First-principles data

TM run on ZrAg5 (P4/mmm) finished: DOS within ~0.2 eV of EF = 0.503 states/eV per atom
PBEsol run on Rb2PdH6 (Fm-3m), +1% (001) biaxial strain (remark: doubtful) finished: harmonic mean of the directional hole effective masses = 2.188 mₑ
PBEsol run on Cu3Au-type TiPt3, ε = +1% along [001], all other strain components zero finished: energy relative to the unstrained structure = 1.717 meV per atom, σ (uniaxial, tension positive) = 3.717 GPa
PBEsol run on MnPt7 (R-3m) finished: average volume per atom = 14.8 Å^3/atom
DD-r2SCANH run on KCl3 (R-3m) finished: calculated min. direct gap = 6.098 eV
MACE-MPA-0 (machine-learned potential) run on Ca2Pd2Ag (C2/c) (remark: without LO-TO splitting) finished: maximum zone-center phonon frequency (no LO-TO splitting) = 183 cm^-1
HSE06 run on CaCuO2 (P4/mmm) finished: average volume per atom = 11.7 Å^3/atom
r2SCAN+rVV10 run on Ru4Pd4Ni (I4/mmm), ε = +3% along [001], all other strain components zero finished: calculated band gap = 0.00 eV
PBEsol run on YSc4GaN6 (P3m1) finished: G_Hill = 122.8 GPa, VRH Young's modulus = 306.9 GPa, elastic modulus C11 = 391.1 GPa, elastic modulus C12 = 123.7 GPa, elastic modulus C13 = 99.41 GPa
PBEsol run on YMnC2 (Cmcm), magnetic ordering: 90° spiral finished: DOS within ~0.4 eV of EF = 0.545 states/eV per atom, largest local magnetic moment (spin contribution) = 1.147 μB, E − E(FM start) = 42.91 meV per Mn atom
PET-OMat-S (machine-learned potential) run on Ce2S2Te (P-3m1) finished: lowest optical phonon frequency at Γ (imaginary shown as negative) = 68.95 cm^-1
MS1 run on Zr2Sn2FeCo (P4212) (remark: doubtful) finished: formation energy per atom = -0.43 eV atom⁻¹
r2SCAN+rVV10 run on Zr6AuSn (Pm-3) finished: average volume per atom = 21.3 Å^3/atom
HSE06 run on CSe2 (Pa-3), pressure: 6 GPa finished: electron band mass = 1.30 mₑ
r2SCAN run on Fe2S3 (R-3c) finished: average volume per atom = 13.7 Å^3/atom
r2SCAN run on Ti6RhCu (Cmmm) finished: density = 5.961 g/cc, average distance from each atom to its closest neighbor = 2.706 angstrom